Computed values

| Crystal | Space group | Case | Functional | Remark | Result |
|---|---|---|---|---|---|
| ZnNiIrSr | - | thin film exposing the (11-20) face, about 8 Å thick, with Pt for the outermost Ir | PBEsol+DMFT | - | largest paramagnetic-state d-shell local moment at long times 0.190 μ_B; largest instantaneous d-shell magnetic moment 0.979 μ_B; quasiparticle mass enhancement factor m*/mb 1.349 |
| Zn2HfGeO6 | R3 | - | r²SCAN | - | calculated band gap 3.44 eV |
| GaInMg14 | P4/mmm, no. 123 | substitutional Li on the Ga site (Li(Ga)), 1 in 4 | GGA-PBEsol | doubtful | DOS within ~0.4 eV of EF 0.397 states/eV per atom |
| ditungsten boride | I4/mcm, no. 140 | substitutional O on the B site (O(B)), 12.5% O | r²SCAN | - | DOS within ~0.4 eV of EF 0.579 states/eV per atom |
| Mg2YAs2 | P-3m1 | - | HSEsol | - | calculated band gap 0.00 eV |
| CrRu2 | Pnma | (010) surface, 6.0 Å film | r²SCAN | doubtful | calculated band gap 0.00 eV |
| (010) PdRbCsS2 surface | Imm2, no. 44 | 11.0 Å film | HSE03 | - | CBM depth below vacuum 3.09 eV |
| (111) OsRb2F6 surface | Fm-3m, no. 225 | 14.9 Å film | GGA-PBEsol | - | DOS within ~0.2 eV of EF 0.886 states/eV per atom; DOS spin polarization near EF -100 %; largest local spin magnetic moment μ_spin 1.144 μ_B |